Simulation summary

PW91 predicts that PZT 50/50 (Pb₂ZrTiO₆) in P4mm (remark: doubtful: it includes the strain energy of another functional's geometry) has an E − E(I4mm) of -10.39 meV per atom.